According to PBEsol on HSE06 geometries, the F-vacancy pair (Fᵢ–Vac_Ge) in Ge (at the measured lattice, charge -2, spin 1/2, about C1 symmetry, nucleus: F with 1 Ge at 1.80 Å, part of the defect, 2.6 Å from the atom with the most spin) (remark: probably depends on the cell's size; sensitive to the k-mesh; in a test radical the isotropic part was over 25% off the all-electron value) has a ¹⁹F isotropic hyperfine interaction A_iso of 16.0 MHz and a ¹⁹F axial hyperfine parameter (A∥ − a_iso)/2 of 12.8 MHz.
At the r²SCAN level, orthorhombic NiPd₂Te₂ (Ibam, no. 72) (r2SCAN structure, axes c < a < b) shows an average Fermi velocity of 4.61 ×10⁵ m/s.
At the r²SCAN+rVV10 level, a 5-atom Mg cluster on Si(111), with one H on each top Si atom (remark: this method missed its lab check; reactions weren't searched for, so a lower one may exist) shows an energy difference E(surface bonds broken) − E(lowest intact form) of -1.96 eV.
According to r²SCAN, heavily doped InAs (F-43m) with 3.12% substitution of In by Be ([Be] = 5.6×10²⁰ cm⁻³) (periodic array of neutral dopants, at the undoped r2SCAN+rVV10 lattice, no spin-orbit coupling) (remark: not checked against measurements) has a rigid-band Fermi energy measured downward from the valence band edge of the dopant-free host at matched hole density of 0.182 eV and a DOS at the Fermi level in the rigid-band approximation (undoped host, same hole density) of 4.7e+21 per eV per cm³.